DFT results

According to r2SCAN + harmonic transition-state theory, regular Si–O bond near the interface between amorphous SiO2 and amorphous HfO2 on top of it (1.3 Å into the amorphous SiO2 from interface 1, total charge 0, reaction: Si-O + H2 → Si-H + H-O) (remark: one path at one site in one model; the products have a lower arrangement; only H's modes are counted; no tunnelling; not checked against measurements) has a kH/kD for the reverse reaction at 125 °C of 3.3 and a kH/kD for the reverse reaction at 400 °C of 2.1.

At the r2SCAN on r2SCAN+rVV10 geometries level, a surface F atom (bonded to Al, and to Al of the adsorbate; 0.6 Å below the adsorbate-free surface's top heavy atom; one of 2 alike) beside reacted AlMe3 (split into C2H6Al (on F) and CH3 (on Al)) on amorphous Al2O3 with 7.2 F per nm² (coverage 0.90 per nm²) (remark: one small patch, and a learned potential made the glass; the surface is metastable, as it has a lower form; other products may be lower) shows a ground-state Bader charge of F of -0.90 e, a Bader charge on core-ionised F, counting the hole's positive charge of -0.08 e and a range of initial-state F 1s core-level shifts among like atoms (max − min) of 0.17 eV.

At the DFT (r2SCAN) level, substitutional Pb on the Pt site at the (111) intrinsic stacking fault in Pt [Fm-3m] (remark: not checked against measurements) shows a segregation energy at the site closest to the fault plane (negative = bound) of -0.255 eV.

At the r2SCAN+rVV10 level, a lone molybdenum (Mo) atom on free-standing pristine monolayer 1H-WSe2, lattice stretched 2% in both in-plane directions (remark: this method missed its lab check) shows an adsorption energy at the most stable site, relative to the isolated atom (positive = bound) of 2.15 eV and an energy at the most stable site relative to bulk Mo of 3.84 eV.

At the optB88-vdW//r2SCAN+rVV10 level, the reaction Si-H* + SiH2I2 → Si-SiH2I* + HI on silicon (100) surface, 2×1 dimer reconstruction, with one hydrogen atom on each dimer atom (surface cell area 1.18 nm²) (remark: r2SCAN+rVV10 missed its lab check on barriers; other bonds change too; the saddle may be that of another motion) shows an ETS − EIS, with the adsorbed state as initial state (IS) of 1.52 eV, a TS energy relative to separated reactants of 1.01 eV and a maximum activation energy from any minimum along the reaction path of 1.70 eV.

At the HSE06 ΔSCF on r2SCAN+rVV10 geometries level, a Si atom (in C3H9Si; bonded to 3 C, and to O of the surface) of the adsorbed product of the step O-H* + SiMe3(NMe2) → O-SiMe3* + HNMe2 on hydroxylated monoclinic HfO2(-111), with 2.3 terminal OH and 2.3 bridging OH per nm² (coverage 0.76 per nm²) (remark: its lab check passed, but had no case like this; the product may have lower forms) shows a Si 2p3/2 BE (vs. E_vac of the adsorbate-free surface, one-point calibration to experiment) of 106.00 eV.

At the RPBE on r2SCAN+rVV10 geometries level, a wurtzite-type ZnO(0001) capacitor with Ta-terminated TaN(111) electrodes at zero bias (thickness 8 cation planes, NaCl-type TaN strained to the film, monodomain) (remark: the same calculation in HSE06 missed its lab check; an interface reacted; sensitive to the k-mesh; carriers spilled into the film in r2SCAN+rVV10, so barriers and fields reflect a pinned band edge, not the interface) shows an EC − EF at the interface that the polarisation points away from of -0.32 eV, an n-type Schottky barrier with polarisation pointing towards the interface of -0.33 eV, a hole Schottky barrier height with polarization pointing away from the interface of 1.23 eV and a hole barrier height for polarization directed toward the interface of 1.24 eV.

According to r2SCAN-D4//ωB97X-D3(BJ), the gas-phase dissociative electron attachment e⁻ + Mo(NtBu)(OH)2 → Mo(OH)2⁻ + NtBu (remark: not checked against measurements; a ground state's spin is unsure) has a reaction threshold energy from thermochemistry at 0 K of 4.12 eV.

According to DFT (r2SCAN), an H atom (of a hydroxyl; nearest O at 0.985 and 1.97 Å; its O has Ga at 1.89 Å (which has 4 O), Ga at 1.99 Å (5 O)) at interstitial H (charge +1; as a hydroxyl; nearest metals Ga at 2.4 Å, Ga at 2.5 Å, Ga at 2.8 Å, Ga at 3.3 Å and Ga at 3.3 Å) in non-crystalline Ga2O3 (remark: such values missed their lab check, which had only other elements; a learned potential made the glass; includes a lasting rearrangement of the glass) has a ²H quadrupole coupling constant C_Q of 0.235 MHz and an EFG tensor asymmetry of 0.09.

According to PBEsol on HSE06 geometries, As on Si's site in beta-Si3N4 [P63/m] (charge 0, spin 1/2, about Cs symmetry, nucleus: As with 4 N at 1.84 to 1.93 Å, part of the defect and with the most spin) (remark: this charge is never the stable one) has a ⁷⁵As NQCC of -34.6 MHz and a site spin magnetisation (Voronoi-cell integration) of 0.285 electrons.

According to harmonic transition-state theory on optB88-vdW//rev-vdW-DF2, the loss of SiH from adsorbed cyclo[CH(SiH)CHCHCHCH] to give Cp(ads) and SiH(ads) on C49-TiSi2(021) terminated by silicon (cell setting a < c < b) (remark: the same calculation in rev-vdW-DF2 missed its lab check on barriers) has a log10 k_fwd (s⁻¹) at 200 °C of 8.1, a log10 k_fwd (s⁻¹) at 300 °C of 9.2, a log10 k_fwd (s⁻¹) at 400 °C of 10.0 and a log₁₀(k_−1/s⁻¹), reverse step, per site with θ = 1 for each reacting adsorbate, T = 300 °C of 8.3.

According to r2SCAN+rVV10, the Ruddlesden-Popper phase Sr3Sn2O7 (stress-free, space group Cmc21) (remark: not checked against measurements) has an effective coordination number of Sn of 6, a maximum displacement of tin atoms from their ideal sites of 0.05 angstrom and a maximum displacement of oxygen atoms from their ideal sites of 0.36 angstrom.

At the ωB97M-V//PBE0-D3(BJ) level, the gas-phase reaction [Zn(NHMe)2]2 → 2 Zn(NHMe)2 (remark: not checked against measurements) shows a heat of dissociation at 298 K of 146.2 kJ mol⁻¹, a free energy change ΔG for the reaction at 298 K, 1 bar of 89 kJ mol⁻¹, a free energy change ΔG for the reaction at 500 K, 1 bar of 49 kJ mol⁻¹ and a free energy change ΔG for the reaction at 700 K, 1 bar of 10 kJ mol⁻¹.

At the ωB97X-D3(BJ) level, the product complex of the gas-phase reaction HF + Si(OH)3(Si(OH)3) → SiH(OH)3 + SiF(OH)3 (singlet; second reactant: a molecular model of an oxygen vacancy, which is an Si-Si bond; surface modeled: silica) shows a scissile H–F bond distance of 5.68 angstrom, a Mayer bond index of the H-F bond that the reaction cleaves of 0.00, a bond length d_Si–Si of the cleaving bond of 4.51 angstrom, a breaking Si–Si bond order from Mayer analysis of 0.00, a hydrogen–silicon distance for the bond that the reaction forms of 1.48 angstrom and a MBO of the H–Si bond that forms in the reaction of 0.96.

According to ωB97M-V/SMD//B3LYP-D4 with no outer waters and a literature proton hydration energy, the acid ionization of [Cr(C3H4N2)(H2O)5]³⁺ in water to H⁺ and the conjugate base [Cr(C3H4N2)(OH)(H2O)4]²⁺ (ligand, in any protonation state: pyrazole) (remark: this method missed its lab check; the method's mean absolute error on like measurements is 4.1 log units) has an acidity constant pK_a at 25 °C of -5.5 and a ΔG° of reaction at 25 °C of -31.2 kJ mol⁻¹.

According to LAK on r2SCAN geometries, an O atom (bonded to 1 In and 3 Zn; 2.84 Å from the defect) at an O vacancy (charge 0; the missing O was bonded to 1 In and 3 Zn; nearest metals In at 1.5 Å, Zn at 1.8 Å, Zn at 1.9 Å, Zn at 2.6 Å and Zn at 3.0 Å) in amorphous In-Ga-Zn oxide (In:Ga:Zn = 5:1:6) (remark: such values missed their lab check; a learned potential made the glass) has a C_Q (e²qQ/h) of ¹⁷O of 1.09 MHz.